Simulation summary

## Bi at the Σ3 (112)[1-10] symmetric tilt grain boundary in bcc Mo, one solute atom per 0.73 nm²
RPBE results
remark: the same calculation in r2SCAN missed its lab check
segregation energy at the most stable site, relative to a substitutional site in bulk Mo (negative = favorable segregation): -0.45 eV